Calculated properties

## a-SiO2/a-InGaZnO4 stack, In atom (bonded to 4 O at 2.12 to 2.18 Å and 1 N at 2.14 Å; bonded to the added N; 0.9 Å into the amorphous InGaZnO4 from the interface) at an O vacancy with added NH (charge 0; 1.6 Å into the amorphous InGaZnO4 from the interface) in a stack
HSE06 ΔSCF results
remark: atoms' shifts narrowly missed their lab check; one small model of the interface
In 3d binding energy shift with respect to the same atom without the defect: -0.17 eV

## amorphous In-Ga-Zn oxide (In:Ga:Zn = 3:2:1), In atom (with a share of the trapped electrons; neighbours O at 2.13, 2.21, 2.41 and 2.52 Å; nearest metal In at 2.87 Å; 5.37 Å from the defect) at interstitial H (charge -1; as a hydroxyl; nearest metals Ga at 2.3 Å, Zn at 2.6 Å, In at 2.7 Å, Ga at 2.7 Å and Ga at 3.0 Å)
HSE06 ΔSCF on r2SCAN geometries results
remark: not checked against measurements; a learned potential made the glass; it may ionize in a larger cell; metals trap two of the electrons, and in HSE06 such forms are almost never as stable as charge +1; without the cell's charged background, about 0.2 eV higher per unit of positive charge
In 3d BE shift vs. mean In BE of the defect-free film: -0.46 eV

## amorphous In-Ga-Zn oxide (In:Ga:Zn = 5:1:3), In atom (with a share of the trapped electrons; neighbours O at 2.08, 2.10, 2.14 and 2.25 Å; nearest metal In at 2.84 Å; 4.87 Å from the defect) at interstitial H (charge -1; as a hydroxyl; nearest metals In at 2.5 Å, In at 2.5 Å, Zn at 2.5 Å, In at 2.6 Å and In at 2.7 Å)
LAK ΔSCF on r2SCAN geometries results
remark: not checked against measurements; a learned potential made the glass; it may ionize in a larger cell; metals trap two of the electrons, and in HSE06 such forms are almost never as stable as charge +1; includes a lasting rearrangement of the glass; without the cell's charged background, about 0.2 eV higher per unit of positive charge
In 3d BE shift vs. mean In BE of the defect-free film: -0.92 eV

## amorphous In-Ga-Zn-O (In:Ga:Zn = 10:1:1), In atom (neighbours O at 2.13, 2.17, 2.27 and 2.34 Å; H at 1.84 and 1.87 Å; nearest metal In at 2.96 Å; 1.81 Å from the defect) at an O vacancy holding two H (charge 0; as two H on metals; the missing O was bonded to 2 In and 1 Ga; nearest metals In at 1.8 Å, In at 2.1 Å, Ga at 2.9 Å, In at 3.2 Å and In at 3.5 Å)
r2SCAN ΔSCF results
remark: not checked against measurements; a learned potential made the glass
In 3d BE shift vs. mean In BE of the defect-free film: 0.07 eV